DFT results

Formula & Method & Remark & Local spin moment on Tb [Bohr magnetons] & experimental value \\
\hline
hcp Tb & vdW-DF3-opt2 & 4f moments left out & 0.00 & ordered moment = 9.5 μB (hcp, for Tb, neutron diffraction) \\